Calculated properties

TiPt2CoSi4 (Pm) by GGA-PBE => mean density of states in a window of roughly ±0.2 eV centred on E_F 0.391 states/eV per atom